crystal & symmetry & case & theory & volume per atom [Å3/atom] \\
\hline
Cd3ZnTe2Se2 & Cmm2 & +1% biaxial strain in the (010) plane & DFT-PBE & 31.6 \\